First-principles data

Hf4Bi3Te [Pmmn] by r²SCAN+rVV10 → elongation of the crystal's equilibrium form 1, degree of flatness of the equilibrium particle shape 3.24, largest {hkl} Wulff area fraction 55 %, area-averaged γ of the equilibrium crystal shape (ECS) 0.51 J m-2, ΔE_f (5 nm particle) -0.285 eV per atom, sphericity (Wulff construction) 0.73